Within transition-state theory on optB88-vdW//r2SCAN+rVV10, trichloro(cyclopentadienyl)hafnium adsorbed on a full inhibitor layer of (dimethylamino)trimethylsilane (bound by SiMe3(NMe2) + H* → SiC3H9* + C2H7N; 2.8 per nm²) on amorphous SiO₂ with 4.1 OH per 100 Å² of surface (1.45 nm² supercell, gas pressure 10 Pa) (remark: not checked against measurements; one patch of a glass that a learned potential made; the slab has a lower form; with estimated vibrations) is found to have a log10 θ_mol,eq (fractional, non-reactive) at 250 °C of -7.4.
(2,4-dimethylpentadienyl)(ethylcyclopentadienyl)ruthenium adsorbed on a full inhibitor layer of trimethoxy(propyl)silane (bound by Si(nPr)(OMe)3 → SiC6H15O3* + ½ H2; 1.9 per nm²) on clean (0001) surface of ruthenium (1.57 nm² supercell, gas pressure 10 Pa) was studied in transition-state theory on optB88-vdW//r2SCAN+rVV10 (remark: not checked against measurements; with estimated vibrations), where its log10 θ_mol,eq (fractional, non-reactive) at 250 °C equals -7.0.